We ran r2SCAN+U on monoclinic GdVP₂O₈ (C2) and found that its square root of the per-axis mean-square displacement (MSD) of Gd at 0 K is 0.034 Å, its square root of the per-axis mean-square displacement (MSD) of V at 0 K is 0.038 Å, its square root of the per-axis mean-square displacement (MSD) of P at 0 K is 0.039 Å and its square root of the per-axis mean-square displacement (MSD) of O at 0 K is 0.056 Å. When cristobalite-like GeSe₂ (I4̄2d) is calculated with r2SCAN+rVV10, the square root of the per-axis mean-square displacement (MSD) of Ge at 0 K is 0.043 Å and the square root of the per-axis mean-square displacement (MSD) of Se at 0 K is 0.048 Å. When orthorhombic MoMgTeO₆ (P2₁2₁2) is calculated with r2SCAN+rVV10, the square root of the per-axis mean-square displacement (MSD) of Mg at 0 K is 0.053 Å, the square root of the per-axis mean-square displacement (MSD) of Mo at 0 K is 0.036 Å, the square root of the per-axis mean-square displacement (MSD) of Te at 0 K is 0.033 Å and the square root of the per-axis mean-square displacement (MSD) of O at 0 K is 0.061 Å. When rhombohedral MoNa₃O₃F₃ (R3) is calculated with r2SCAN, the square root of the per-axis mean-square displacement (MSD) of Na at 0 K is 0.065 Å, the square root of the per-axis mean-square displacement (MSD) of Mo at 0 K is 0.036 Å, the square root of the per-axis mean-square displacement (MSD) of O at 0 K is 0.064 Å and the square root of the per-axis mean-square displacement (MSD) of F at 0 K is 0.064 Å.